DFT results

SrCaBi2O6 (space group R3) / DFT-r2SCAN / static dielectric constant ε_0: 21.0
HfMo4Se10 (space group P-3m1) / r2SCAN+rVV10 / formation energy from the elements: -0.65 eV/atom